## α-cristobalite SiO<sub>2</sub>(101) surface with 4.9 single silanol groups per nm², loss peak (mostly the O-H stretch of OH bonded to Si) in the infrared difference spectrum (after less before, reacting groups only, field normal to the surface, 20 cm-1 line width) of the step La-O-H* + HfCl4 → La-O-HfCl3* + HCl (earlier: LaCp3 binds at O-H and loses Cp as CpH, then H2O replaces the grafted group's Cp with OH, releasing CpH (twice)), 1.6 nm² cell
r2SCAN+rVV10 results
remark: such values missed their lab check in r2SCAN+rVV10; other bonds also changed, which the equation doesn't show; the product may have lower forms
ν̃_harm: 3837 cm-1